Computed values

We ran r²SCAN on CoCuGa3 (space group P3m1) and found that its calculated energy band gap is 0.0 eV.
When OsSb2O7 (space group Pnna, No. 52) is calculated with r2SCAN+rVV10, the calculated energy band gap is 0.0 eV.
We ran r²SCAN on Mo4Si (space group R32) and found that its calculated energy band gap is 0.0 eV.
We ran r2SCAN+rVV10 on Au3F8 (space group P21/c, No. 14) and found that its calculated energy band gap is 1.2 eV.
We ran HSE on PdBi2B8N8 (space group R-3m, No. 166) and found that its calculated energy band gap is 0.0 eV.
When ZnGaTe2I (space group Cm) is calculated with HSE, the calculated energy band gap is 2.1 eV.
When VCr3Mg2Te8 (space group R-3m, No. 166) is calculated with HSE, the calculated energy band gap is 0.0 eV.
We ran HSE06 with spin-orbit coupling on In2ZnAs2Te (space group Cc, No. 9) and found that its calculated energy band gap is 0.7 eV.
We ran r2SCAN+rVV10 on Zn2Sb2S5 (space group Pc) and found that its calculated energy band gap is 1.2 eV.
We ran HSE on Si3B2N6 (space group R-3c, No. 167) and found that its calculated energy band gap is 2.7 eV.
We ran r2SCAN+rVV10 on WOI2 (space group Pmmn, No. 59) and found that its calculated energy band gap is 0.3 eV.
We ran r²SCAN on Nb2V5MnSiB4 (space group P4cc) and found that its calculated energy band gap is 0.0 eV.
We ran HSE on β-sodium ferrite and found that its calculated energy band gap is 4.7 eV.
In experiments on Mg3Bi2 (amorphous), the band gap is 0.15 eV (film). We ran HSE on magnesium bismuthide (Mg3Bi2) (space group R-3, No. 148) and found that its calculated energy band gap is 0.7 eV.
We ran HSE on BaSe2S (space group P-421m) and found that its calculated energy band gap is 1.9 eV.
When WSi2O7 (space group C2) is calculated with r2SCAN+rVV10, the calculated energy band gap is 2.7 eV.
When 1T'''-molybdenum disulfide (space group P31m, No. 157) is calculated with r2SCAN+rVV10, the calculated energy band gap is 0.7 eV.
When In6Cs8Si7O26 (space group P1, No. 1) is calculated with r2SCANh, the calculated energy band gap is 3.2 eV.
We ran HSE on CdNdFrPo3 (space group Cmcm, No. 63) (remark: 4f levels left out) and found that its calculated energy band gap is 1.5 eV.
When CuBa5C2O2 (space group Cmcm, No. 63) is calculated with r²SCAN, the calculated energy band gap is 0.0 eV.
We ran r2SCAN+rVV10 on Cu2As (space group P4/nmm, No. 129) (ISPIN = 1) and found that its calculated energy band gap is 0.0 eV.
We ran r²SCAN on Cu2SiO5 (space group P4/nmm) and found that its calculated energy band gap is 0.6 eV.